Computed values

crystal & method & remark & thermochemical threshold energy at 0 K [eV] \\
\hline
the gas-phase dissociative ionization e⁻ + TaCl4I → TaCl4⁺ + I + 2 e⁻ & r2SCAN-D4//ωB97X-D3(BJ) & not checked against measurements & 9.29 \\